Computed values

Si36N22C28H54 model of a-SiCN:H at 39 at% H, reaction Si-C + H2S → Si-SH + H-C of one molecule with one Si-C bond, one bond selected for low E_TS, r = 1.92 Å, θ(Si–C–X) = 93°/102°/146°, nearest neighbors of attacked Si: 2 N and 2 C, of leaving C: 1 H and 3 Si | rev-vdW-DF2 on r²SCAN+rVV10 geometries (remark: not checked against measurements; the glass is a bond-switching model) | initial-state energy (molecule next to the bond) referenced to the free gas and the bare glass: -0.47 eV
organosilicate glass (SiCOH) with two methyl groups to three Si (modelled as Si27C18O45H54), reaction Si-O + H2O → Si-OH + H-O of one molecule with one Si-O bond, at one 1.61 Å bond picked for a low transition state, with the attacked Si bonded to 4 O, and the leaving O to 2 Si at an angle of 133° to the bond | rev-vdW-DF2 on r²SCAN+rVV10 geometries (remark: not checked against measurements; the glass is a bond-switching model) | initial-state energy (molecule next to the bond) referenced to the free gas and the bare glass: -0.11 eV